{"compound": "reaction SiH3Cl* → SiH3* + Cl* on Ni-terminated δ-Ni2Si(100) (axes b < a < c) precovered with 5.7 Cl per nm²", "system": "periodic surface cell of 1.05 square nanometres", "method": "RPBE//rev-vdW-DF2", "remark": "the layer rearranges into a higher form than its reference, and a lower one may exist; the barrier may be too high, as the path starts above the reactants' lowest state", "E_a from the adsorbed reactant [eV]": 0.55}
{"compound": "aqueous cleavage of the Si-O bond of Si(OH)3-OB(OH)3⁻ (a cluster model of borosilicate glass) by H3PO4 with H3O⁺", "system": "second alternative pathway (not the lowest found), associative, +3 explicit H2O, 1 M etchant preassociated", "method": "r2SCAN-D4/SMD//B3LYP-D4", "remark": "this method missed its lab check", "largest free energy barrier at 25 °C measured from the reactants or any preceding minimum [kJ mol⁻¹]": 56.9}
{"compound": "amorphous In-Zn oxide (In:Zn = 5:1)", "system": "O atom (bonded to 3 In; 3.84 Å from the defect) at interstitial H (charge +1; as a hydroxyl; nearest metals In at 2.6 Å, In at 2.7 Å, In at 2.8 Å, In at 2.9 Å and In at 3.0 Å)", "method": "HSE06 on r2SCAN geometries", "remark": "such values missed their lab check; a learned potential made the glass", "C_Q(¹⁷O) [MHz]": -3.04}
{"compound": "a-InGaO (In:Ga = 2:1)", "system": "Ga atom (with a share of the trapped electrons; neighbours O at 1.83, 1.88 and 1.90 Å; nearest metal In at 2.95 Å; 2.68 Å from the defect) at an O vacancy holding one H (charge -1; as H on metal; the missing O was bonded to 4 In; nearest metals In at 2.1 Å, In at 2.2 Å, In at 2.3 Å, In at 2.4 Å and Ga at 2.7 Å)", "method": "LAK ΔSCF on r2SCAN geometries", "remark": "not checked against measurements; a learned potential made the glass; it may ionize in a larger cell; metals trap two of the electrons, and in HSE06 such forms are almost never as stable as charge +1; without the cell's charged background, about 0.2 eV higher per unit of positive charge", "gallium 2p core-level binding energy minus its mean value in the film without defects [eV]": -1.01}